a-SiO$_{2}$ (4.1 Si-CH$_{3}$/nm²), O atom (in C2H4O2; bonded to H and C; donating an H bond to O) of reacted acetic acid (turned into C3H7O2 (with CH3 from the slab, on Si)), coverage 0.69 per nm² / r²SCAN+rVV10 (remark: one small patch, and a learned potential made the glass; other products may be lower) / O–H bond length 0.97 Å / O–C bond length 1.40 Å / length of the hydrogen bond donated to oxygen, measured between H and the acceptor 1.90 Å / height above the topmost non-hydrogen atom of the adsorbate-free surface -1.2 Å
a-Al$_{2}$O$_{3}$ (7.2 OH/nm²), surface O atom (bonded to H and 2 Al; donating an H bond to O; 2.5 Å below the adsorbate-free surface's top heavy atom) beside intact adsorbed GaCl3, coverage 0.90 per nm² / r²SCAN+rVV10 (remark: one small patch, and a learned potential made the glass; the surface is metastable, as it has a lower form; a bond of the surface opens) / O–H bond length 1.00 Å / shortest O–Al bond 1.78 Å / longest O–Al bond 1.80 Å / length of the hydrogen bond donated to oxygen, measured between H and the acceptor 1.68 Å